Calculated properties

According to r2SCAN meta-GGA, an O atom (bonded to 2 In and 2 Ga; 2.57 Å from the defect) at an O vacancy holding one H (charge -1; as H on metal; the missing O was bonded to 2 In and 1 Ga; nearest metals Ga at 1.5 Å, In at 2.0 Å, In at 2.6 Å, In at 3.2 Å and Ga at 3.2 Å) in a-In-Ga-O (cation ratio In:Ga = 2:1) (remark: such values missed their lab check; a learned potential made the glass; it may ionize in a larger cell; metals trap two of the electrons, and in HSE06 such forms are almost never as stable as charge +1) has a ¹⁷O C_Q of 2.10 MHz and a ηQ of 0.79.

According to r2SCAN meta-GGA, an O atom (bonded to 1 In and 2 Ga; 2.66 Å from the defect) at an O vacancy holding one H (charge -1; as H on metal; the missing O was bonded to 3 Ga; nearest metals Ga at 1.6 Å, Ga at 2.1 Å, Ga at 2.9 Å, In at 3.1 Å and In at 3.4 Å) in a-In-Ga-O (cation ratio In:Ga = 1:2) (remark: such values missed their lab check; a learned potential made the glass; metals trap two of the electrons, and in HSE06 such forms are almost never as stable as charge +1; includes a lasting rearrangement of the glass) has a ¹⁷O C_Q of 4.50 MHz and a ηQ of 0.78.

At the r2SCAN meta-GGA level, an O atom (bonded to 1 In, 1 Ga and 1 Zn; 3.78 Å from the defect) at an O vacancy (charge 0; the missing O was bonded to 1 In, 1 Ga and 1 Zn; nearest metals Zn at 2.1 Å, In at 2.3 Å, Ga at 2.5 Å, Ga at 2.6 Å and Zn at 3.2 Å) in amorphous In-Ga-Zn oxide (In:Ga:Zn = 3:2:1) (remark: such values missed their lab check; a learned potential made the glass) shows a ¹⁷O C_Q of 5.06 MHz and a ηQ of 0.59.

At the PW6B95-D3(BJ)//ωB97X-D3(BJ) level, the exchange reaction RhH(CO)4(g) + In(CH3)3(g) → Rh(CH3)(CO)4(g) + InH(CH3)2(g) (remark: not checked against measurements) shows a heat of reaction ΔH at 298 K of 48.9 kJ mol⁻¹.

At the HSE06 hybrid DFT level, the O interstitial near the SiO2/4H-SiC(11-20) interface (7.4 Å into 4H-SiC from interface 2, bonded to 1 C + 1 Si at charge 0 and to 4 Si at charge -2) (remark: one site in one model; this method missed its lab check) shows an isotropic hyperfine coupling constant A_iso of the 29Si nucleus with the most spin density, charge state -1 of -71.5 MHz.

At the r2SCAN meta-GGA level, the Cd_Ir defect in AlIr (Pm-3m) shows a partial charge on cadmium from Bader analysis of -0.36 e, a magnetic moment on the Cd atom of 0 μB, a trace of the relaxation volume tensor of 6.6 Å^3, a minimum Cd-Al distance of 2.65 Å and a minimum Cd-Ir distance of 3.00 Å.

At the HISS level, the H_i defect in zinc blende ZnS (total magnetic moment 0 μB for q = +1 and 1 μB for q = 0) (remark: a lower electronic state was found; one charge is never the lowest (negative U); one vibration describes it poorly; from an extrapolated curve; such values missed their lab check) shows a Huang–Rhys factor S for relaxation in charge state 0 from the geometry of charge state +1 of 54.

At the r2SCAN ΔSCF level, a Zn atom (neighbours O at 1.77 and 1.80 Å; nearest metal Zn at 2.86 Å; 2.45 Å from the defect) at an O vacancy (charge +2; the missing O was bonded to 1 Ga and 2 Zn; nearest metals Ga at 1.8 Å, Zn at 2.1 Å, Zn at 2.5 Å, Zn at 3.2 Å and Zn at 3.6 Å) in a-Ga-Zn-O (cation ratio Ga:Zn = 1:5) (remark: not checked against measurements; a learned potential made the glass; without the cell's charged background, about 0.2 eV higher per unit of positive charge) shows a Zn 2p core-level shift (CLS) from the mean Zn binding energy in the pristine film of 1.11 eV.

At the r2SCAN ΔSCF on r2SCAN+rVV10 geometries level, a C atom (bonded to 3 H and Al; one of 2 alike) of intact adsorbed AlMe2Cl on p(2×2) asymmetric-dimer reconstruction of clean Ge(100) (coverage 0.78 × 10¹⁴ cm⁻²) (remark: not checked against measurements; at best metastable, as a reacted form is lower) shows a C 1s binding energy shift relative to C bonded to 3 H and Al in gas-phase AlMe2Cl of -1.85 eV, an initial-state C 1s CLS vs. C bonded to 3 H and Al in gas-phase AlMe2Cl of -0.34 eV and a final-state (screening) contribution to the C 1s core-level shift relative to C bonded to 3 H and Al in gaseous AlMe2Cl of -1.51 eV.

According to PBEsol on HSE06 geometries, an Al_Hf-N_O pair in ZrHfO4 (Pc) (polar orthorhombic phase, Hf and Zr in alternate (001) planes, charge -1, spin 1/2, on the O site with 2 Hf and 1 Zr at a mean 2.11 Å, about C1 symmetry, nucleus: N with 1 Al at 1.97 Å, 1 Hf at 2.23 Å and 1 Zr at 2.25 Å, part of the defect and with the most spin) (remark: this charge is never the stable one) has an isotropic hyperfine parameter A_iso of ¹⁴N of 18.0 MHz, a ¹⁴N anisotropic hyperfine constant b (A∥ = a + 2b) of 34.5 MHz, a ¹⁴N nuclear quadrupole coupling constant of 5.36 MHz and a spin density integrated over the atom's Voronoi cell of 0.795 electrons.

According to r2SCAN+rVV10, P42/nmc tetragonal ZrO2 containing 6.25% strontium and 6.25% tungsten on the metal sites (zero stress, one Zr28Sr2W2O64 special quasirandom structure (SQS)) (remark: not checked against measurements) has a direction-averaged optical permittivity of 5.06.

According to r2SCAN meta-GGA, P substituting for Sc at the coincidence interface of Al3Sc(111) with Si-terminated 3C-SiC(111) (most stable site, one solute atom per 1.16 nm², matched at 4:13 surface cells, rotated by 13.9°, SiC strained by 4.1% and 4.1%) (remark: an idealized interface, with no sites tried inside the SiC) has a d_min(P-Si) at the P solute of 2.22 Å, a d_min(P-Al) at the P solute of 2.57 Å, a net atomic charge of the P solute (Bader) of -1.91 e, a Hirshfeld-partitioned magnetic moment of solute P of 0.00 μB and a P solute Voronoi volume of 16.5 Å^3.

According to r2SCAN+rVV10, a dangling bond on an O bonded to a single Si, near the interface of SiO2 on Si(110) (5.7 Å into the amorphous SiO2 from interface 1, total charge 0, reaction: O-H + H′2 → O-H′ + HH′) (remark: one path at one site in one model; the same calculation in HSE06 missed its lab check) has an activation barrier in the forward direction of 2.72 eV, an activation energy for the reverse reaction, Ea,r of 2.72 eV and a reaction energy (negative = exothermic) of 0.00 eV.

At the ωB97M-V/C-PCM//B3LYP-D4 level, the aqueous-phase reaction of H2O2 with the gallium silicate model cluster Ga(OH)2(H2O)–OSi(OH)3 that breaks the Ga–O bond but preserves the O–O bond (explicit solvation by 3 further H2O, 1 mol dm⁻³ etchant, mechanism in which the metal first coordinates the new ligand) (remark: this method missed its lab check; includes the metal's uptake of water; the metal may hold too few waters; forms with a further bridge, which can be much lower, were left out) shows a Gibbs free energy of the reactant complex relative to the separated reactants at 25 °C of -7.8 kJ mol⁻¹, a free energy of the Ga–O bond-forming transition state TS1 relative to the isolated reactants at 25 °C of 2.6 kJ mol⁻¹, a Gibbs free energy of the first intermediate (bond intact, new non-water ligand on the metal) relative to the separated reactants at 25 °C of -4.3 kJ mol⁻¹, a TS2 free energy vs. free reactants (2 H transfers, 25 °C) of 13.9 kJ mol⁻¹, a Gibbs energy of the 2nd intermediate with respect to the infinitely separated reactants at 25 °C (bond retained, new group other than water coordinated to the metal) of -4.5 kJ mol⁻¹ and a Gibbs free energy of TS3 (2 H transfers) relative to the separated reactants at 25 °C of 26.4 kJ mol⁻¹.

At the r2SCAN+rVV10 level, the etch step (*Si)(*SiH)SiF2 + HF(g) + HF(g) → (*Si)SiF3 + *SiH2 + HF(g) (HF breaking the Si-Si chain bond, with a second HF as the proton's relay; once the site has reacted with 1 HF) on H-Si(110) surface with each top Si atom singly terminated (periodic slab with a lateral area of 1.25 nm²) (remark: its k-points omit Γ, so the gap may be too wide; other bonds change too) shows a top of the slab's occupied states relative to vacuum at the end of the step, with any evolved gas removed of -5.65 eV and a vacuum-referenced energy of the slab's lowest unoccupied state after reaction and desorption of any volatile product of -3.65 eV.

According to r2SCAN+rVV10, interstitial H near the interface of amorphous Al2O3 on monolayer WSe2 (4.8 Å into the amorphous Al2O3 from interface 1, bonded to 1 O at charge +1, bonded to 2 Al at charge -1, Fermi level at the VBM of monolayer WSe2, against H2 molecules) (remark: one site in one model; not checked against measurements) has a formation energy (q = +1) of -0.47 eV.

At the optB86b-vdW on r2SCAN geometries level, vacancy-assisted iridium migration in NbC (Fm-3m) (occupying the C lattice site, associated with a missing C atom) (remark: the same calculation in r2SCAN missed its lab check) shows a diffusion activation energy at constant vacancy concentration of 2.69 eV.

According to RPBE on r2SCAN geometries, solute In atoms in Al3Ni2 (P-3m1) (rich limits from the elemental reference phases or the onset of spontaneous vacancy formation, neglecting secondary compound phases) (remark: the same calculation in r2SCAN missed its lab check; this route is in doubt) has a Ni-rich equilibrium activation enthalpy of diffusion via V_Ni, with its most stable site as the zero of energy of 6.15 eV, an equilibrium activation energy for diffusion by the Al vacancy mechanism, relative to its most stable site (Ni-rich limit) of 2.41 eV, an equilibrium activation energy for diffusion by the Ni vacancy mechanism, relative to its most stable site (Al-rich limit) of 2.18 eV and an Al-rich equilibrium activation enthalpy of diffusion via V_Al, with its most stable site as the zero of energy of 3.40 eV.

At the HSE06 on r2SCAN geometries level, an O atom (bonded to 3 In and 1 Zn; 3.42 Å from the defect) at interstitial H (charge -1; as a hydroxyl; nearest metals Zn at 2.2 Å, In at 2.3 Å, In at 2.4 Å, In at 2.6 Å and Zn at 2.7 Å) in amorphous In-Zn oxide (In:Zn = 2:1) (remark: such values missed their lab check; a learned potential made the glass; it may ionize in a larger cell; metals trap two of the electrons, and in HSE06 such forms are almost never as stable as charge +1; includes a lasting rearrangement of the glass) shows a ¹⁷O C_Q of 2.57 MHz.

At the rev-vdW-DF2 level, atomic C adsorbed on Ir(211) precovered with 3.7 CHC per nm² (1.09 nm² cell) (remark: the search may have missed a lower arrangement of the layer) shows a shortest C–Ir bond length between adsorbate and surface of 1.92 Å.

According to r2SCAN meta-GGA, a Ga atom (with a share of the trapped electrons; neighbours O at 1.88, 1.89 and 1.90 Å; nearest metal In at 2.67 Å; 1.61 Å from the defect) at an O vacancy (charge 0; the missing O was bonded to 1 In, 1 Ga and 2 Zn; nearest metals Ga at 1.6 Å, In at 1.6 Å, Zn at 2.7 Å, Zn at 2.9 Å and Ga at 3.1 Å) in a-In–Ga–Zn–O with cation ratio In:Ga:Zn = 1:1:2 (remark: such values missed their lab check; a learned potential made the glass; the sign means little, as η is near 1) has a nuclear quadrupole coupling constant C_Q of ⁷¹Ga of -13.7 MHz and a ηQ of 0.90.

At the RPBE//rev-vdW-DF2 level, the reaction 5 Mo(N(CH3)2)4(g) + 3 SiH4(g) → Mo5Si3(s) + 16 HN(CH3)2(g) + 4 CH3NCH2(g) (remark: this method missed its lab check, putting depositions too far uphill) shows a ZPE-uncorrected reaction energy (electronic energies only) of -9.40 eV, a ΔG_rxn (200 °C, each gas at 1 bar) of -17.58 eV, a ΔG_rxn (300 °C, each gas at 1 bar) of -19.40 eV and a ΔG_rxn (400 °C, each gas at 1 bar) of -21.20 eV.

According to HSE06 hybrid DFT, an N vacancy near the interface of a SiO2 layer on the polar faces of Al0.25Ga0.75N (Al0.25Ga0.75N side of interface 2, the N-face (000-1) of Al0.25Ga0.75N facing SiO2, 5.8 Å in, 2 Al and 2 Ga neighbours) (remark: one site in one model; includes a wider rearrangement of the stack; this method missed its lab check) has an effective electron correlation energy, U_eff, of the defect in charge state +1 of 2.62 eV and an effective electron correlation energy, U_eff, of the defect in charge state 0 of 0.15 eV.

At the ωB97M-V//ωB97X-D3(BJ) level, the gas-phase addition RuO4 + SiCl(CH3)3 → RuO3(Si(CH3)3(O))Cl (remark: not checked against measurements; a species has a lower, rearranged form; a ground state's spin is unsure) shows a heat of reaction ΔH at 298 K of 91.9 kJ mol⁻¹, a reaction Gibbs energy ΔrG at 100 °C and 1 bar of 147.3 kJ mol⁻¹, a reaction Gibbs energy ΔrG at 200 °C and 1 bar of 163.2 kJ mol⁻¹, a reaction Gibbs energy ΔrG at 300 °C and 1 bar of 179.0 kJ mol⁻¹ and a reaction Gibbs energy ΔrG at 400 °C and 1 bar of 194.8 kJ mol⁻¹.